compound & symmetry & case & method & remark & result \\
\hline
amorphous SiO2 with one OH group to six Si (modelled as Si36O75H6) & - & one Ar atom, at one cell's bottleneck, in a ring of 11 Si and 11 O atoms, centred 1.51 Å from the nearest atom of the undisturbed glass, closest contact Ar to H 2.49 Å, at the transition state & r2SCAN+rVV10 & the glass is a bond-switching model & Bader topological charge of Ar 0.00 e; max. glass-atom displacement 2.06 Å; deformation energy of the glass 0.88 eV; residual deformation energy of the host after guest removal 0.03 eV \\
the gas-phase dissociative ionization e⁻ + RhCp(CO)2 → Rh(CO)2 + Cp⁺ + 2 e⁻ & - & - & B2GP-PLYP-D3(BJ)//ωB97X-D3(BJ) & not checked against measurements & 0 K thermochemical threshold energy 12.28 eV \\
zinc blende AlAs & - & Zr incorporated on the Al sublattice, +1 charge state, 1 × 10²⁰ defects per cm³, excluding phonon scattering by free carriers & PBEsol (partly with r2SCAN force constants) + T-matrix and Boltzmann transport & the same calculation in r2SCAN missed its lab check on dopants that give free carriers & lattice thermal conductivity at room temperature with defect scattering from the mass difference only 42.2 W/m-K \\
wurtzite-structure AlN containing 16.7 at.% magnesium and 16.7 at.% hafnium relative to total cations & - & (0001) film, +3% biaxial strain, one Al32Mg8Hf8N48 SQS, single-domain & r2SCAN+rVV10 & not checked against measurements & stiffness matrix element C11 283 GPa; stiffness matrix element C12 119 GPa; stiffness matrix element C13 122 GPa; stiffness matrix element C33 152 GPa; stiffness matrix element C44 120 GPa \\
clean Si(001)-(2×1) surface, ε_xx = ε_yy = +3.0% & - & reaction Ge (adatom) + Si (top layer) → Ge (top layer) + Si (adatom) (an adatom's exchange into the top layer), surface cell area 2.51 nm² & rev-vdW-DF2//r2SCAN+rVV10 & not checked against measurements; a bare dimer is flat rather than buckled in some state; its electronic state is in doubt; on this stretched face a flat dimer may be lower & reaction barrier referenced to the starting point of the path 1.29 eV; reverse barrier 0.51 eV; E_a,overall (largest energy increase from any state to a later one) 1.47 eV \\
CHCO* dissociation to CHC* + O* at the (111) surface of iridium & - & - & harmonic transition-state theory on r2SCAN+rVV10//rev-vdW-DF2 & the same calculation in rev-vdW-DF2 missed its lab check on barriers & log10 k_f(200 °C) in s⁻¹ -7.9; log10 k_f(300 °C) in s⁻¹ -4.3; log10 k_f(400 °C) in s⁻¹ -1.8; log10(k_rev/s⁻¹) at 300 °C, per site at unit coverages -0.1 \\
ordered In0.125Al0.875N & No. 8 & Ru incorporated on the Al sublattice, ordered compound, not a random alloy, Wyckoff site 4b, 4 × N at d_avg = 1.90 Å & HSE06 & - & zero-phonon line for hole capture in charge state 0 2.45 eV; relaxation energy E_rel (hole capture, initial charge 0) 0.71 eV; avg. phonon energy (h⁺ capture at q = 0) 78 meV; lower-bound Huang-Rhys factor for capture of a hole by the defect with charge 0 9.1; classical barrier height E_b for nonradiative h⁺ capture at q = 0 1.08 eV; photoluminescence peak energy for radiative recombination of a valence-band hole with the defect in charge state 0 1.74 eV \\
diamond cubic Si & - & Ir at a substitutional site, charge 0, spin 1/2, about C3v symmetry, nucleus: Si with 1 Ir at 2.31 Å and 3 Si at 2.35 to 2.39 Å, 2.31 Å from the atom with the most spin, mean of 3 alike & HSE06 & rough, as it's sensitive to the k-mesh; the isotropic part lacks core polarization & ²⁹Si isotropic hyperfine coupling constant 0.07 MHz; ²⁹Si dipolar hyperfine coupling T (A∥ = a_iso + 2T) -2.88 MHz \\
Ti(CH3CH(CH3)O)4 adsorbed on Al-terminated Al3Ti(110) precovered with 5.9 CH3 per nm² & - & 1.87 nm² cell & optB88-vdW//rev-vdW-DF2 & the same calculation in rev-vdW-DF2 missed its lab check on clean surfaces; an adsorbed state may be short-lived; it binds differently on the clean surface & ΔΔE_ads vs. clean surface (positive = weaker binding) 2.41 eV \\
wurtzite AlN & - & N on the Al site, overall spin moment 1 μB when the defect charge is -1, 2 μB when it is -2 & r2SCAN & - & ΔQ (-1/-2) 5.02 amu^½ Å; peak atomic displacement for the -1/-2 charge-state pair 0.98 Å \\
gaseous MoH(OSiH2OSiH2OH)Cp2 & - & - & ωB97X-D3(BJ) & - & μ_tot 6.97 D \\
low-density amorphous InGaZnO4 (4.75 g/cm³) with one O atom replaced by N & - & where the host O had one 1.82 Å bond to Ga and two bonds to In of 2.07 and 2.17 Å & HSE06 & a learned potential made the glass; not checked against measurements, and a related check on crystals missed; a single hole may be bound too weakly; one site in one model & E_c − ε(0/+) 1.66 eV; E_c − ε(-/0) 0.42 eV; ε(0/+) − E_v 1.06 eV; ε(-/0) − E_v 2.29 eV \\
quartz (SiO2) & No. 154 & As incorporated on the O sublattice, lowest-energy configuration for each charge state & HSE06 & not checked against measurements & lowest principal value of the defect elastic dipole, q = -1, Fermi energy at the valence-band maximum (expansion positive) 1.6 eV; middle eigenvalue of the elastic dipole tensor, charge state -1, E_F at the valence band maximum (positive for lattice expansion) 6.6 eV; most positive principal value of the elastic dipole tensor for charge state -1, Fermi level pinned at the VBM (positive for an expansive defect) 13.9 eV \\
cubic In2O3 & - & N incorporated on the O sublattice, charge +3, spin 1, about C1 symmetry, nucleus: O with 4 In at 2.06 to 2.30 Å, 3.22 Å from the atom with the most spin & HSE06 & - & p contribution to the site's PAW-sphere spin magnetisation 0.019 electrons \\
I-for-S substitution in a freestanding 2H-phase WS2 monolayer & - & - & r2SCAN+rVV10 + spin-orbit coupling & such values missed their lab check & ε(0/+) − E_v 0.97 eV; E_c − ε(0/+) 0.74 eV; (+1/0) transition level referenced to vacuum -4.75 eV; ε(-/0) − E_v 1.92 eV; E_c − ε(-/0) -0.21 eV; (0/-1) transition level referenced to vacuum -3.80 eV \\
bare TiN(100) & - & C atom (bonded to 3 H and C) of intact adsorbed acetic acid, coverage 0.86 per nm² & r2SCAN on r2SCAN+rVV10 geometries & - & ground-state Bader charge of C 0.04 e \\
gaseous AcOtBu & - & name: tert-butyl acetate & PBE0-D3(BJ)//ωB97X-D3(BJ) & - & vertical ionization energy 9.67 eV; AIE 9.34 eV \\
interstitial H in a stack of orthorhombic Hf0.5Zr0.5O2 between TiN(111) electrodes with 5.6 more O per nm² & - & 2.5 Å from the electrode's outer plane at interface 1, 6.3×10¹³ per cm² & LAK & one site in one model; not checked against measurements & E_f at the electrode's E_F (H2 molecule reference) 0.28 eV \\
reaction SiN(CH3)2* → N(CH3)2* + Si* on Si-terminated TiSi(210) (axes b < c < a) & - & - & RPBE//rev-vdW-DF2 & - & forward barrier E_a,fwd, referenced to the adsorbed reactant 0.79 eV \\
amorphous In-Ga-Zn oxide (In:Ga:Zn = 2:1:2) & - & O atom (bonded to 2 In and 2 Zn at 1.98 to 2.23 Å), defect-free, quenched sample 2 & r2SCAN & such values missed their lab check; a learned potential made the glass & ¹⁷O NMR quadrupolar coupling parameter C_Q -1.92 MHz; asymmetry η_Q of the quadrupole coupling tensor 0.27 \\
substitutional P atom in the topmost atomic layer of the stepped Mo(321) surface & - & - & BEEF-vdW on rescaled rev-vdW-DF2 geometries & the same calculation in rev-vdW-DF2 missed its lab check on pure metals & substitutional impurity formation energy (μ_P set by gaseous PH3 minus 3/2 H2, μ_Mo by bulk solid Mo) -2.66 eV; segregation energy relative to the equivalent site 4.0 Å below the surface (negative if this site is favored) -2.72 eV \\
amorphous In-Ga-Zn oxide (In:Ga:Zn = 5:1:6) & - & O atom (bonded to 1 In, 1 Ga and 1 Zn; 3.14 Å from the defect) at an O vacancy (charge 0; the missing O was bonded to 2 In and 1 Ga; nearest metals Ga at 1.5 Å, In at 1.8 Å, Zn at 3.2 Å, In at 3.3 Å and Zn at 3.4 Å) & LAK on r2SCAN geometries & such values missed their lab check; a learned potential made the glass; includes a lasting rearrangement of the glass & ¹⁷O NMR quadrupolar coupling parameter C_Q 2.77 MHz \\
BPSG oxide with atomic ratios B/Si = 3/14 and P/Si = 2/14 (simulation cell Si28B6P4O75) & - & reaction B-O + H2 → B-H + H-O of one molecule with one B-O bond, TS for a single representative bond with d(B–O) = 1.35 Å, ∠B–O–Si = 142°, attacked B bonded to 3 O, leaving O to 1 B + 1 Si & r2SCAN+rVV10 & the glass is a bond-switching model & net atomic charge on the attacked B (Bader) 2.37 e; net Bader charge on the departing O -1.51 e; net atomic charge of the molecule's attacking H from Bader analysis -0.52 e; Bader charge on the transferred H atom 0.48 e \\
wurtzite AlN alloyed with La at 33.3% of the cation sites & - & (0001) film, in-plane biaxial strain 0%, a single quasi-random Al32La16N48 configuration & r2SCAN & not checked against measurements & longitudinal sound velocity v_33^D 7.07 km s⁻¹ \\
bare Ru(0001) & - & ordered monolayer of the alcohol C18H38O (R-OH → RO* + ½ H2, R = octadecyl), 4.54 molecules per nm², 2 per cell & BEEF-vdW on rev-vdW-DF2 geometries & this kind of calculation missed its lab check; such changes were mostly too negative & ΔΦ -1.67 eV \\
polar orthorhombic (Pca21) Hf0.5Zr0.5O2 with La on 12.5% of the cation sites and compensating vacancies on 3.12% of the O sites & - & stress-free, one quasi-random Hf14Zr14La4O62 cell, uniform polarization reversal with oxygen crossing the cation planes, through Pbcm & r2SCAN+rVV10 & this method missed its lab check; includes an atom's hop to another site; real films switch at far lower fields & intrinsic coercive field from the maximum slope of the switching path, forward 16.0 MV/cm; E_c (intrinsic, max. path slope, backward) 33.4 MV/cm \\
Cu at the coincidence interface of Ru(0001) with β-Si3N4(0001) & - & one solute atom per 1.58 nm², matched at 25:3 surface cells, rotated by 30°, Si3N4 strained by 2.6% and 2.6% & RPBE & the same calculation in r2SCAN missed its lab check; an idealized interface, with no sites tried inside the Si3N4 & Rice-Wang change in work of separation per solute atom, solute on the Ru fracture surface (negative if embrittling) 0.00 eV \\
Si nitride Si-N scission by H2SO4 (Si(OH)3-NHSiH3 cluster, aqueous phase) & - & 1 M pre-complexed etchant, +3 explicit H2O, associative route & r2SCAN-D4/SMD//B3LYP-D4 & this method missed its lab check; ωB97M-V's Si-N barriers are far below those from measured etch rates & largest free energy barrier at 25 °C measured from the reactants or any preceding minimum 25.9 kJ/mol; common logarithm of the transition-state theory (TST) rate per bond per second with 1 molar pre-associated etchant at 25 °C 8.3 \\
the gas-phase dissociation CFBrI → CFI + Br & - & - & ωB97M-V//ωB97X-D3(BJ) & not checked against measurements & dissociation energy at 0 K 1.97 eV \\
wurtzite GaN alloyed with B at 2.08% of the cation sites & - & cell and ions relaxed to zero stress, single Ga47BN48 SQS cell & r2SCAN & not checked against measurements & longitudinal sound velocity v_33^D 8.19 km s⁻¹ \\
Na+Ga co-substituted ZnO in the zinc blende structure (cation site fractions: Na 25%, Ga 25%) & - & cell and ions relaxed to zero stress, single Zn24Na12Ga12O48 SQS cell & PBEsol & not checked against measurements & a lattice parameter 4.639 Å \\
YAG (Y3Al5O12) & Ia-3d & Zn on Y's site, with the pure elements as reservoirs & HSE06 & a lower state may be missing; a hybrid suits this metal reservoir poorly; not checked against measurements & defect formation enthalpy with the Fermi energy at midgap 7.01 eV; q minimizing the formation energy E_f(q) at E_F = E_g/2 above the VBM -1 e; formation energy (charge +2, Fermi level at VBM) 7.86 eV; formation energy (charge +1, Fermi level at VBM) 8.30 eV; formation energy (charge 0, Fermi level at VBM) 9.03 eV; formation energy (charge -1, Fermi level at VBM) 10.16 eV \\